1. ZnCd₃O₄ (Pm3̄m): PBE Debye temperature from elastic constants 357.3 K
2. InGa₂Sb₃ (Imm2): PET-MAD-S 1.6+D3(BJ) (machine-learned potential) Debye temperature from elastic constants 226.8 K
3. AlInP2 (P-4m2): CHGNet 0.3.0 (machine-learned potential) Debye temperature from elastic constants 178.4 K
4. Na₈Mg₃InPb₄ (P6̄m2): PET-OMAD-S (machine-learned potential) Debye temperature from elastic constants 187.9 K
5. In₂Ga₂As₃Sb (Cm): PBEsol (remark: doubtful) Debye temperature from elastic constants 258.3 K
6. Ga₂AsBr (Pmn2₁): MACE-MPA-0 (machine-learned potential) (remark: doubtful: it relaxed to a cell whose proportions differ from the given one's by over 8%) Debye temperature from elastic constants 172.4 K
7. Y2SSe2 (P-6m2): PBE Debye temperature from elastic constants 209.9 K
8. ScNbO₄ (C2/c): MACE-MPA-0 (machine-learned potential) Debye temperature from elastic constants 466.6 K